Simulation summary

BaSr2Ti3O9 (space group P-3m1) by MACE-MPA-0 (machine-learned potential) → cell volume per atom 13 A^3/atom